Calculations on a surface P atom (bonded to 3 In, and to Mo of the adsorbate; 0.3 Å below the adsorbate-free surface's top heavy atom) beside intact adsorbed MoO2Cl2 on pristine InP(110) (at a coverage of 0.68/nm²) with r²SCAN+rVV10 yield a distance from P to its nearest bonded In neighbour of 2.55 angstrom, a longest P–In bond length of 2.57 angstrom and a surface–adsorbate P–Mo bond length of 2.56 angstrom.